According to binary-encounter-Bethe (BEB) theory on G0W0 levels//ωB97X-D3(BJ), gaseous CHFBrI (name: bromofluoroiodomethane) (remark: not checked against measurements) has an electron-impact ionization rate constant (Maxwellian EEDF, T_e = 2 eV) of 4.3e-16 m³/s, an electron-impact ionization rate constant (Maxwellian EEDF, T_e = 3 eV) of 3.4e-15 m³/s, an electron-impact ionization rate constant (Maxwellian EEDF, T_e = 5 eV) of 2e-14 m³/s and an electron-impact ionization rate constant (Maxwellian EEDF, T_e = 10 eV) of 9.7e-14 m³/s.

At the rev-vdW-DF2 level, the elementary step CoH(PF3)3* + * → CoH(PF3)2* + PF3* on Co(0001) (remark: this method puts whole depositions too far uphill) shows an energy of reaction with all species adsorbed separately of -0.06 eV.

According to r2SCAN with HSE06 band edges, a Cu dopant on a Ta site in ferroelectric lithium tantalate [No. 161] (under the most favourable growth conditions for the dopant, Δμ_Cu = -0.47 eV and Δμ_Ta = -8.51 eV relative to the elemental phases) (remark: not checked against measurements) has an E_form at the VBM (q = -2) of 7.47 eV, an E_form at the VBM (q = -3) of 10.22 eV, an E_form at the VBM (q = -4) of 14.43 eV and a formation energy ΔE_f with the Fermi level at the center of the bandgap of 2.04 eV.

At the r2SCAN+rVV10 level, the band of the bend of SiH bonded to three Si (the higher in wavenumber of 2 such; 2 modes per cell) at the reacting site after the step Ge2H6(g) → GeH3* + GeH3* (at two bonded surface atoms (bare Si and bare Ge)) on Si(110) covered with hydrogen except at the reacting site (cell area 1.3 nm²) (remark: the product may have lower forms) shows a harmonic vibrational frequency of the band's lowest mode of 654 cm^-1 and a harmonic wavenumber of the highest mode in the band of 659 cm^-1.

According to HSE06, As on Ga's site in free-standing monolayer GaSe (remark: such sites, shapes and spins missed their lab check) has a total spin moment, charge state +2 of 0.0 μB, a nearest-neighbour As–Se distance in charge state +2 of 2.39 Å, a Bader partial charge on the As atom, cell charge +2 of 0.39 e, a total spin moment, charge state +1 of 1 μB, a nearest-neighbour As–Se distance in charge state +1 of 2.41 Å and a Bader partial charge on the As atom, cell charge +1 of 0.26 e.

According to r2SCAN, a Ga atom (bonded to 4 O; 3.79 Å from the defect) at an O vacancy with one H 2.9 Å away (charge -1; as H on metal; the missing O was bonded to 2 In, 1 Ga and 1 Zn; the metals nearest to the vacant site are Ga at 1.4 Å, In at 2.0 Å, In at 2.2 Å, Zn at 2.4 Å and Ga at 3.2 Å) in In-Ga-Zn oxide (amorphous, 3:1:1 metal atomic ratio) (remark: not checked against measurements; a learned potential made the glass; the structure isn't a minimum in HSE06; it may ionize in a larger cell; metals trap two of the electrons, and in HSE06 such forms are almost never as stable as charge +1; without the cell's charged background, about 0.2 eV higher per unit of positive charge; with the core hole its sign may differ) has an initial-state gallium 1s core-electron binding energy minus its mean value in the film without defects of -0.28 eV and a Ga 1s binding energy shift without final-state effects, relative to the same atom in the absence of the defect of -0.14 eV.

At the RPBE//r2SCAN+rVV10 level, the etch step (*As)(*Br)GaBr2 → the surface without it + GaBr3(g) (GaBr3 leaving; once the site has reacted with 3 Br2) on uncovered GaAs (110) crystal face (1.35 nm² surface cell) (remark: not checked against measurements) shows a rxn energy (to sep. products) of 0.00 eV.

At the PBEsol on rescaled r2SCAN geometries level, a Br interstitial defect in zirconium nitride [No. 225] (most stable site: Br substituting for N with the N atom pushed out, Br with 4 N and 6 Zr neighbours, N atoms relaxed off their lattice sites, relative to gaseous Br2) (remark: not checked against measurements; the small cell strains the interstitial, raising its energy) shows an E_sol (no ZPE) of 8.90 eV and a solution energy including r2SCAN zero-point energy of 8.93 eV.

At the rev-vdW-DF2 level, SiH4 on Ni/Si-terminated NiSi(111) with 1.9 dmap nm⁻² preadsorbed (1.54 nm² cell, dmap: 1-dimethylamino-2-propoxide) (remark: an adsorbed state may be short-lived; the layer has a lower arrangement that the search missed) shows a total net Bader charge summed over the adsorbate atoms of -0.07 e, a ΔWF on adsorption of 0.54 eV and a highest harmonic wavenumber of the adsorbate of 2112 cm^-1.

At the r2SCAN level, Re on Li's site in ferroelectric LiNbO3 [R3c] shows a Bader charge of the Re atom in charge state +6 of 3.13 e, a Bader charge of the Re atom in charge state +5 of 2.88 e, a Bader charge of the Re atom in charge state +4 of 2.60 e, a Bader charge of the Re atom in charge state +3 of 2.28 e, a Bader charge of the Re atom in charge state +2 of 2.03 e and a Bader charge of the Re atom in charge state 0 of 1.51 e.

According to r2SCAN on r2SCAN+rVV10 geometries, a Si atom (in a molecule with no bond to the surface; bonded to 3 H and N; one of 3 alike) of intact adsorbed trisilylamine on a-Al2O3 (7.2 OH/nm²) (θ = 0.90 nm⁻²) (remark: one small patch, and a learned potential made the glass; the surface is metastable, as it has a lower form) has a Si Bader charge (ground state) of 2.76 e, a Si Bader charge (core-hole state, incl. hole charge) of 2.12 e, a change in adsorbate Bader electron population from the ground state to the core-hole state (overestimates electron transfer) of 0.10 and a peak-to-peak variation of the initial-state silicon 2p3/2 shift among like atoms of 0.27 eV.

At the r2SCAN+rVV10 level, B2H6 adsorbed on single-layer WS2 without a substrate (coverage 0.72 × 10¹⁴ cm⁻², molecular state) shows an E_def(surface) of 0.00 eV, an adsorbate deformation energy of 0.00 eV, an interaction energy between the distorted adsorbate and distorted surface of -0.21 eV and an E_ads,nl (nonlocal dispersion part of the adsorption energy) of -0.16 eV.

At the HSE06 on r2SCAN geometries level, P-4m2 GaAlAs2 doped with 1.4×10²¹ cm⁻³ S (6.25% of the As sites) (ordered alloy phase, periodic dopants in the neutral charge state, undoped r2SCAN lattice vectors, spin-orbit effects omitted) (remark: not checked against measurements) shows a VBM shift upon doping, with host-core alignment of -0.125 eV, a spectral weight retained by the valence band edge of 94 %, a proportion of the VBM wavefunction residing on S of 2.0 %, a change in CBM energy due to doping, with the host atom cores as reference of -0.146 eV, an unfolded weight at the conduction band edge E_c of 96 % and a S share of the CB edge of 3.2 %.

According to PBEsol ΔSCF on r2SCAN+rVV10 geometries, a surface C atom (bonded to 3 H, and to C of the adsorbate; 1.2 Å above the adsorbate-free surface's top heavy atom) beside reacted acetone (turned into C4H9O (with CH3 from the slab, on Si)) on amorphous SiO2 slab with 2.1 –OSiMe3/nm² and 2.1 OH/nm² on its surface (θ = 0.69 nm⁻²) (remark: its lab check passed, but had no case like this; one small patch, and a learned potential made the glass; the surface is metastable, as it has a lower form; other products may be lower) has a C 1s core-level binding energy (CLBE, from the surface's pre-adsorption vacuum level, aligned to one measured peak) of 289.48 eV.

According to HSE06 ΔSCF on r2SCAN geometries, an O atom (neighbours Zn at 2.00 Å (which has 4 O), In at 2.08 Å (5 O), In at 2.23 Å (6 O), In at 2.27 Å (6 O)) in In-Ga-Zn oxide (amorphous, 3:2:1 metal atomic ratio) (no defects, quench #7) (remark: not checked against measurements; a learned potential made the glass) has an O 1s binding energy relative to the average for oxygen in the defect-free film of 0.17 eV.

At the binary-encounter-Bethe (BEB) theory on Hartree-Fock orbitals with an ωB97M-V threshold level, gaseous Cr(CO)4(NMe3) (name: tetracarbonyl(trimethylamine)chromium) (remark: not checked against measurements; its ionization threshold is unsure) shows a total electron-impact ionization cross section at 8 eV of 0.133 Å², a total electron-impact ionization cross section at 10 eV of 0.676 Å², a total electron-impact ionization cross section at 12 eV of 1.28 Å², a total electron-impact ionization cross section at 15 eV of 2.24 Å², a total electron-impact ionization cross section at 20 eV of 5.92 Å² and a total electron-impact ionization cross section at 30 eV of 13.5 Å².

According to rev-vdW-DF2, the reaction N2H4* → NH2NH* + H* on Mo(321) precovered with 2.4 (Cp) per nm² (1.67 nm² cell) (remark: not checked against measurements; the layer has a lower arrangement that the search missed) has an energy of reaction with all species adsorbed separately of -0.86 eV.

According to rev-vdW-DF2, gaseous La(C2H12B2N)3(thf) (C2H12B2N has SMILES [BH3-][N+]([BH3-])(C)C) (from the crystal with space group Pca21, 8 formula units per primitive cell, hypothetical packing copied from the Nd analogue, an ordered model of a disordered crystal) has a total dipole moment of 4.50 D, a ⟨La–O⟩ of 2.582 Å and a ⟨La–B⟩ of 2.912 Å.

At the r2SCAN level, the V_Co–P complex in cobalt disilicide [No. 225] (remark: not checked against measurements) shows a log₁₀ c_v for 50% P trapping at 100 °C (c_v in vacancies per host atom) of -24.7, a log₁₀ c_v for 50% P trapping at 400 °C (c_v in vacancies per host atom) of -13.6 and a log₁₀ c_v for 50% P trapping at 800 °C (c_v in vacancies per host atom) of -8.5.

At the HSE06 on r2SCAN geometries level, a Ga atom (bonded to 4 O; 3.84 Å from the defect) at an O vacancy (charge +2; the missing O was bonded to 2 Ga and 1 Zn; nearest metals Ga at 2.0 Å, Ga at 2.1 Å, Zn at 2.5 Å, Ga at 3.6 Å and Zn at 3.7 Å) in a-GaZnO (Ga:Zn = 5:1) (remark: such values missed their lab check; a learned potential made the glass) shows a ⁷¹Ga NMR quadrupolar coupling parameter C_Q of -21.6 MHz.

According to PBEsol on HSE06 geometries, a Ni dopant on a Zr site in monoclinic zirconia [No. 14] (charge -1, spin 1/2, about C1 symmetry, nucleus: Zr with 7 O at 2.05 to 2.30 Å, 3.8 Å from the atom with the most spin) (remark: not checked against measurements) has a ⁹¹Zr quadrupole coupling constant C_Q of -27.3 MHz.

At the r2SCAN on HSE06 geometries level, a Mn dopant on an Al site in aluminum nitride (charge 0, spin 2, about C3v symmetry, nucleus: Al with 4 N at 1.89 to 1.90 Å, 4.35 Å from the atom with the most spin, mean of 3 alike) (remark: the isotropic part lacks core polarization) shows an a_iso(²⁷Al) of 0.04 MHz and a ²⁷Al anisotropic hyperfine constant b (A∥ = a + 2b) of 0.25 MHz.

At the HISS level, the O-vacancy pair (O_C–V_C) in cubic diamond (carbon) (spin state with total moment 3 μB for defect charge -1 and 2 μB for defect charge -2) (remark: the spin is unsure; a lower electronic state was found; such values missed their lab check) shows a reorganisation energy λ for q = -1, starting at the q = -2 equilibrium geometry of 0.30 eV, a HR factor, q = -1, starting at the q = -2 geometry of 4.3, an effective phonon energy at charge -1, -1/-2 configuration coordinate of 70 meV, a reorganisation energy λ for q = -2, starting at the q = -1 equilibrium geometry of 0.30 eV, a HR factor, q = -2, starting at the q = -1 geometry of 4.3 and an effective phonon energy at charge -2, -1/-2 configuration coordinate of 68 meV.

According to r2SCAN on r2SCAN+rVV10 geometries, a Cl atom (in AlCl2; bonded to Al; one of 2 alike) of the adsorbed product of the step Si-H* + AlCl3 → Si-AlCl2* + HCl on Si0.5Ge0.5(100)-(2×1):H with one H per dimer atom (θ = 0.82 nm⁻²) (remark: one random arrangement of the alloy; the product may have lower forms) has a Cl Bader charge (ground state) of -0.80 e, a Cl Bader charge (core-hole state, incl. hole charge) of 0.01 e and a change in adsorbate Bader electron population from the ground state to the core-hole state (overestimates electron transfer) of 0.37.

At the RPBE//rev-vdW-DF2 level, the reaction Ir(acac)(CO)2* → Ir(acac)(CO)* + CO* on Ir(111) precovered with 11.2 Al per nm² (1.61 nm² cell, acac: acetylacetonate) (remark: the surface itself rearranges; the search may have missed a lower arrangement of the layer; a lower path, on which other bonds change too, may exist; DFT didn't follow the whole path; it binds differently on the clean surface) shows a transition-state energy relative to that on the clean surface, both referenced to the gas phase of -1.14 eV.

At the transition-state theory on RPBE//r2SCAN+rVV10 level, the etch step F2(g) → F (on a further Ge and a further Ge) + F (on the site's neighbour Ge), with the surface's Ge-Ge parted (the first reaction of F2 near the Ge-Ge back bond of (*Ge)2(*GeF)GeF) on F/Ge(100)-(2×1) with F-Ge-Ge-F dimers (1.28 nm² surface cell) (remark: r2SCAN+rVV10 missed its lab check on barriers; another bond may react more easily) shows a log10 of the rate of passage through the TS in s⁻¹ per free site from the gas-phase reactant at 1 Torr and 25 °C of -1.6, a log10 of the rate of passage through the TS in s⁻¹ per free site from the gas-phase reactant at 1 Torr and 250 °C of 0.5 and a log10 of the rate of passage through the TS in s⁻¹ per free site from the gas-phase reactant at 1 Torr and 600 °C of 1.7.

At the ωB97X-D3(BJ) level, the gas-phase protolysis Pt(MeCp)(CH3)3 + N2H4 → Pt(NH2NH)(CH3)3 + MeCpH (MeCpH: 1-methylcyclopentadiene) shows a Δ_rS(298 K, 1 bar) of 20.8 J/(mol K).

According to r2SCAN, a periodically ordered alloy containing 1 P_Cu per 16 Cu lattice sites in copper [No. 225] (neutral Cu15P cell of space group Im-3m, uniaxial tension along [110], other stress components relaxed) (remark: not checked against measurements; earlier instabilities weren't tested) has an ideal tensile strength (first maximum of the true stress) of 4.56 GPa, a nominal tensile strain at the stress maximum of 7.5 % and a relative change in ideal tensile strength (ITS) compared with the undoped material of -16.1 %.

According to rev-vdW-DF2, SiH2I2* dissociation into SiHI2* and H* on Si-terminated NiSi2(111) with 15.6 preadsorbed Ni atoms per nm² (surface cell area 1.15 nm²) (remark: this method missed its lab check on clean surfaces' barriers) has an activation energy of the reverse reaction from the separately adsorbed products of 0.03 eV and an E_TS relative to the gas-phase reactant of -2.58 eV.

At the transition-state theory on RPBE with r2SCAN+rVV10's prefactor level, Ge_1 on W(100) (remark: the same calculation in r2SCAN+rVV10 missed its lab check on barriers) shows a k_hop,2 per path, second-easiest direction (T = 25 °C) of 2.9e-15 s⁻¹, a k_hop,2 per path, second-easiest direction (T = 100 °C) of 8.7e-10 s⁻¹, a k_hop,2 per path, second-easiest direction (T = 250 °C) of 0.0015 s⁻¹ and a k_hop,2 per path, second-easiest direction (T = 400 °C) of 4.3 s⁻¹.

According to HSE06, the C-Sr pair (C_O–Sr_Hf) in monoclinic hafnium oxide (lowest formation energy configuration for each q) (remark: not checked against measurements) has a min eig(P_ij), elastic dipole tensor, q = -2, E_F − E_VBM = 0 (positive for expansion) of 20.4 eV, an intermediate principal component of the defect elastic dipole in charge state -2, Fermi energy at the valence-band maximum, positive for a defect that expands the host of 23.0 eV and a largest principal value of the elastic dipole tensor in charge state -2 with the Fermi level at the VBM (positive for lattice expansion) of 32.8 eV.

According to HISS, a C dopant on an O site in rutile tin dioxide (μ_tot(q = +5) = 1 μB, μ_tot(q = +4) = 0 μB, q = +5 in a metastable atomic configuration) (remark: it has rearranged away from the named sites; one charge is never the lowest (negative U); the same atoms are lower as another defect; a lower electronic state was found; an unsure charge correction; such values missed their lab check) has an E_em for electron capture at q = +5 (vertical, if radiative) of 0.96 eV and an optical ionization energy (vertical) for hole detrapping from charge +5 of 3.09 eV.